First-principles data

formula & symmetry & system & functional & minimum Sr–Sr separation [angstrom] \\
\hline
K5SrNa2Ag4As4 & P1, #1 & far configuration & r2SCAN meta-GGA & 5.839 \\